| crystal | system | functional | remark | Al 2p3/2 core-level binding energy (CLBE, from the surface's pre-adsorption vacuum level, aligned to one measured peak) [eV] |
|---|---|---|---|---|
| bare α-Al2O3(0001) | surface Al atom (bonded to 3 O, and to O of the adsorbate; 0.3 Å above the adsorbate-free surface's top heavy atom; one of 3 alike) beside intact adsorbed Ti(OiPr)4, coverage 0.73 per nm² | PBEsol ΔSCF on r²SCAN+rVV10 geometries | its lab check passed, but had no case like this; its calibration, in a metal, may not carry over | 78.27 |